First-principles data

transition-state theory on r²SCAN+rVV10 gives the reaction O-Co(EtCp)* + H2O → O-Co(OH)* + EtCpH (co-reactant's ligand exchange; following O-H* + Co(EtCp)2 → O-Co(EtCp)* + EtCpH; the grafted Co is bonded to one O and one OH of the surface) on low-cristobalite SiO2(101) with 4.9 single silanol groups per square nanometre (periodic surface cell, 1.63 nm²) (remark: this method missed its lab check on barriers; a spin crossing wasn't calculated; its electronic state is in doubt; the products lie above the transition state) a log10 of the rate constant of crossing the barrier in s⁻¹ (from the adsorbed state, 100 °C) of 2.1, a log10 of the rate constant of crossing the barrier in s⁻¹ (from the adsorbed state, 200 °C) of 4.5, a log10 of the rate constant of crossing the barrier in s⁻¹ (from the adsorbed state, 300 °C) of 6.1 and a log10 of the rate constant of crossing the barrier in s⁻¹ (from the adsorbed state, 400 °C) of 7.2.